Computed values

- BaCu3 (space group R-3m): r²SCAN Bader partial charge averaged over Ba sites 1.16 e, Bader partial charge averaged over Cu sites -0.39 e
- Sr2CaGa4 (space group Immm): r²SCAN Bader partial charge averaged over Sr sites 1.29 e, Bader partial charge averaged over Ca sites 1.41 e, Bader partial charge averaged over Ga sites -1.00 e
- RhPt8Al2 (space group C2/m): r²SCAN Bader partial charge averaged over Rh sites 0.23 e, Bader partial charge averaged over Pt sites -0.59 e, Bader partial charge averaged over Al sites 2.25 e
- PdBr3 (space group C2/c): r²SCAN+rVV10 Bader partial charge averaged over Pd sites 0.62 e, Bader partial charge averaged over Br sites -0.21 e
- Ca4PtCu (space group C2/c): r²SCAN Bader partial charge averaged over Ca sites 1.18 e, Bader partial charge averaged over Pt sites -2.33 e, Bader partial charge averaged over Cu sites -2.40 e
- Sc2O3 (space group R-3): r²SCAN Bader partial charge averaged over Sc sites 2.08 e, Bader partial charge averaged over O sites -1.39 e
- RbBiZnSe3 (space group P21/m): r²SCAN+rVV10 Bader partial charge averaged over Rb sites 0.81 e, Bader partial charge averaged over Bi sites 1.18 e, Bader partial charge averaged over Zn sites 0.77 e, Bader partial charge averaged over Se sites -0.92 e
- CeP7 (space group P21/c): r²SCAN Bader partial charge averaged over Ce sites 1.76 e, Bader partial charge averaged over P sites -0.25 e
- HfMnAu4 (space group C2/m): r²SCAN Bader partial charge averaged over Hf sites 1.93 e, Bader partial charge averaged over Mn sites 1.04 e, Bader partial charge averaged over Au sites -0.74 e
- Sc2TiZnO (space group P4/mmm): r²SCAN Bader partial charge averaged over Sc sites 1.38 e, Bader partial charge averaged over Ti sites 0.87 e, Bader partial charge averaged over Zn sites -2.03 e, Bader partial charge averaged over O sites -1.60 e
- Ba3Zn2Sn3 (space group Cmcm): r²SCAN Bader partial charge averaged over Ba sites 1.18 e, Bader partial charge averaged over Zn sites -0.23 e, Bader partial charge averaged over Sn sites -1.03 e
- Sr3Sn2Ge2 (space group Immm): r²SCAN Bader partial charge averaged over Sr sites 1.34 e, Bader partial charge averaged over Sn sites -1.06 e, Bader partial charge averaged over Ge sites -0.95 e
- LaBO3 (lanthanum borate) (space group Cmcm): r²SCAN Bader partial charge averaged over La sites 2.22 e, Bader partial charge averaged over B sites 2.43 e, Bader partial charge averaged over O sites -1.55 e
- C8H9F8N4NiP (space group C2/c): r²SCAN+rVV10 Bader partial charge averaged over Ni sites 1.33 e, Bader partial charge averaged over C sites 0.58 e, Bader partial charge averaged over P sites 3.99 e, Bader partial charge averaged over N sites -1.31 e, Bader partial charge averaged over H sites 0.20 e, Bader partial charge averaged over F sites -0.82 e
- Nb4Mo3Ir (space group Pmmm): r²SCAN Bader partial charge averaged over Nb sites 0.82 e, Bader partial charge averaged over Mo sites -0.53 e, Bader partial charge averaged over Ir sites -1.69 e
- NiGa2S4 (space group C2): r²SCAN Bader partial charge averaged over Ni sites 0.82 e, Bader partial charge averaged over Ga sites 1.31 e, Bader partial charge averaged over S sites -0.86 e
- MgCuGa (space group Pnma): r²SCAN Bader partial charge averaged over Mg sites 1.58 e, Bader partial charge averaged over Cu sites -1.08 e, Bader partial charge averaged over Ga sites -0.51 e
- HfPt2Zn3 (space group P6/mmm): r²SCAN Bader partial charge averaged over Hf sites 1.73 e, Bader partial charge averaged over Pt sites -1.23 e, Bader partial charge averaged over Zn sites 0.24 e
- BaY2Si2O7F2 (space group P-1): r²SCAN Bader partial charge averaged over Ba sites 1.68 e, Bader partial charge averaged over Y sites 2.33 e, Bader partial charge averaged over Si sites 3.31 e, Bader partial charge averaged over O sites -1.61 e, Bader partial charge averaged over F sites -0.83 e
- Ca2PdCu (space group P21/m): r²SCAN Bader partial charge averaged over Ca sites 1.33 e, Bader partial charge averaged over Pd sites -1.64 e, Bader partial charge averaged over Cu sites -1.03 e
- CaMgPt2P2 (space group Pmc21): r²SCAN Bader partial charge averaged over Ca sites 1.44 e, Bader partial charge averaged over Mg sites 1.67 e, Bader partial charge averaged over Pt sites -0.88 e, Bader partial charge averaged over P sites -0.67 e
- Mn6OF11 (space group C2): r²SCAN+U Bader partial charge averaged over Mn sites 1.71 e, Bader partial charge averaged over O sites -1.20 e, Bader partial charge averaged over F sites -0.82 e
- La2Pt3Sn5 (space group Cmc21): r²SCAN Bader partial charge averaged over La sites 1.50 e, Bader partial charge averaged over Pt sites -1.43 e, Bader partial charge averaged over Sn sites 0.26 e
- Rb4FeSbCl12 (space group P4/mmm): r²SCAN+U+rVV10 Bader partial charge averaged over Rb sites 0.88 e, Bader partial charge averaged over Fe sites 1.69 e, Bader partial charge averaged over Sb sites 2.34 e, Bader partial charge averaged over Cl sites -0.63 e
- ScNbRh2 (space group P4/mmm): r²SCAN Bader partial charge averaged over Sc sites 1.54 e, Bader partial charge averaged over Nb sites 1.12 e, Bader partial charge averaged over Rh sites -1.33 e
- Cs2RbSn2I7 (space group I4/mmm): r²SCAN+rVV10 Bader partial charge averaged over Cs sites 0.85 e, Bader partial charge averaged over Rb sites 0.89 e, Bader partial charge averaged over Sn sites 0.96 e, Bader partial charge averaged over I sites -0.64 e
- Mn2FeSi (space group F-43m): r²SCAN Bader partial charge averaged over Mn sites 0.26 e, Bader partial charge averaged over Fe sites -0.25 e, Bader partial charge averaged over Si sites -0.28 e
- Ca2BN2H (space group Pnma): r²SCAN Bader partial charge averaged over Ca sites 1.54 e, Bader partial charge averaged over B sites 2.09 e, Bader partial charge averaged over N sites -2.20 e, Bader partial charge averaged over H sites -0.76 e
- Cu2TiSn (space group Pmmn): r²SCAN Bader partial charge averaged over Cu sites -0.44 e, Bader partial charge averaged over Ti sites 1.33 e, Bader partial charge averaged over Sn sites -0.44 e
- FeCo8Ir2 (space group C2/m): r²SCAN Bader partial charge averaged over Fe sites 0.31 e, Bader partial charge averaged over Co sites 0.13 e, Bader partial charge averaged over Ir sites -0.67 e
- Ca3MgAl3Ge2 (space group P-62m): r²SCAN Bader partial charge averaged over Ca sites 1.32 e, Bader partial charge averaged over Mg sites 1.30 e, Bader partial charge averaged over Al sites -0.42 e, Bader partial charge averaged over Ge sites -2.00 e
- MgRuGa (space group I4mm): r²SCAN Bader partial charge averaged over Mg sites 1.58 e, Bader partial charge averaged over Ru sites -1.45 e, Bader partial charge averaged over Ga sites -0.13 e